RPBE gives threefold-coordinated Ge atom bonded to two Ge and one O, close to the GeO₂/Ge(001) interface (0.9 Å into the Ge from interface 1, total charge 0, reaction: Ge• + HF → Ge-F + H) (remark: one path at one site in one model; an end point may not be fully relaxed; the path dips below its end; not checked against measurements) an energy of the final state relative to the neutral dangling bond alone and HF in the gas of 2.07 eV.